CuSn$_2$Te$_2$F$_2$ (space group #115) by GGA-PBEsol -> density 6.674 g/cm3, average nearest-neighbor distance 2.516 angstrom, cell parameter a 4.004 angstrom, c-axis lattice parameter 9.222 angstrom, average distance from the Cu site to its 4 nearest neighbors 2.536 angstrom